InB4AsSb4 [R3m]; r²SCAN; mass per unit volume 5.813 g/cm3; ⟨dNN⟩ 2.277 Å; a-axis length 3.564 Å; cell length c 56.08 Å; average B-site bond length (4 nearest neighbors) 2.211 Å
Ga2AlLa [P-3m1]; GGA-PBEsol; mass per unit volume 5.608 g/cm3; ⟨dNN⟩ 2.669 Å; a-axis length 4.286 Å; cell length c 11.37 Å; Ga-site bond distance averaged over the first neighbor shell 2.541 Å